First-principles data

Q: What does HSE06 hybrid DFT give for Bi on W's site in free-standing monolayer 2H-WSe2 (remark: such values missed their lab check)?
A: The transition level above valence band (-1/-2) is 2.08 eV, the transition level below conduction band (-1/-2) is 0.00 eV and the transition level relative to the vacuum level (-1/-2) is -3.40 eV.

Task: estimate the DD-RSH-CAM result for interstitial silver (Agᵢ) in cubic yttria (#206) (remark: a lower state may be missing; the carriers may be the host's own; less sure for a partly filled d or f shell; a charge may not be stable; the host's gap may be too wide; this method missed its lab check).
Answer: transition level above valence band (+3/+2) 1.28 eV and transition level below conduction band (+3/+2) 5.81 eV

Q: What does HSE06 hybrid DFT give for a nickel atom occupying a copper lattice site (Ni_Cu) in cuprite copper(I) oxide (remark: spin-orbit coupling matters here, and is left out; less sure for a partly filled d or f shell; a charge may not be stable; this method missed its lab check)?
A: The transition level above valence band (0/-1) is 1.95 eV and the transition level below conduction band (0/-1) is 0.09 eV.

Task: estimate the r2SCAN+rVV10 with HSE06 band edges result for interstitial F in alpha-GeTe (R3m) (remark: a lower state may be missing; spin-orbit coupling matters here, and is left out; a charge may not be stable; this method missed its lab check).
Answer: transition level above valence band (+1/-1) 0.04 eV and transition level below conduction band (+1/-1) 0.68 eV

Q: What does HSE06 hybrid DFT give for a phosphorus–boron defect pair (P_Si–B_C) in 4H-silicon carbide (#186) (lowest-energy configuration for each charge state) (remark: not checked against measurements)?
A: The transition level above valence band (+1/0) is 0.19 eV, the pressure coefficient of the transition level's height above the valence band (+1/0) is 1 meV/GPa and the pressure coefficient of the transition level's depth below the conduction band (+1/0) is 1 meV/GPa.

Task: estimate the HSE06 hybrid DFT result for Bi adatom on a freestanding GaS monolayer (remark: a charge is only barely stable; such values missed their lab check).
Answer: transition level above valence band (0/-1) 3.19 eV, transition level below conduction band (0/-1) 0.05 eV and transition level relative to the vacuum level (0/-1) -3.59 eV

Q: What does DD-r2SCAN give for a cobalt atom occupying a hafnium lattice site (Co_Hf) in ordered Hf₀.₅Zr₀.₅O₂ (#7) (overall spin moment 4 μB when the defect charge is -1, 3 μB when it is -2)?
A: The transition level above valence band (-1/-2) is 2.31 eV and the transition level below conduction band (-1/-2) is 4.02 eV.

Task: estimate the DD-RSH-CAM result for a molybdenum atom occupying an indium lattice site (Mo_In) in zinc-blende indium antimonide (#216) (remark: an unsure finite-size correction; spin-orbit coupling matters here, and is left out; less sure for a partly filled d or f shell; this method missed its lab check).
Answer: transition level above valence band (+1/0) 0.29 eV and transition level below conduction band (+1/0) 0.15 eV

Q: What does DD-PBE0 on r2SCAN geometries give for cobalt interstitial in amorphous CaMgSi₂O₆ (ensemble mean over amorphous models, lowest-energy site in each) (remark: not checked against measurements; a learned potential made the glass; this method may prefer other sites)?
A: The transition level above valence band (+1/0) is 5.59 eV and the transition level above valence band (0/-1) is 6.36 eV.

Q: What does DD-RSH-CAM give for Rh on La's site in hexagonal La2O3 (P-3m1) (remark: less sure for a partly filled d or f shell; r2SCAN misplaces the host's 4f levels; the host's gap may be too wide)?
A: The transition level above valence band (-2/-3) is 4.81 eV, the transition level below conduction band (-2/-3) is 1.47 eV, the transition level above valence band (-3/-4) is 5.07 eV and the transition level below conduction band (-3/-4) is 1.21 eV.

Task: estimate the DD-r2SCAN result for a vacancy–lithium defect pair (V_Mg–Li_Mg) in magnesium oxide (#225) (lowest-energy configuration for each charge state) (remark: the pair may not be bound; not checked against measurements).
Answer: transition level above valence band (-1/-2) 2.51 eV, pressure coefficient of the transition level's height above the valence band (-1/-2) 13 meV/GPa and pressure coefficient of the transition level's depth below the conduction band (-1/-2) 51 meV/GPa

Q: What does HSE06 hybrid DFT give for Ba on In's site in ZnInGaO4 (R3m) (remark: the host's gap may be too narrow; not checked against measurements)?
A: The transition level above valence band (0/-1) is 0.32 eV and the transition level below conduction band (0/-1) is 2.72 eV.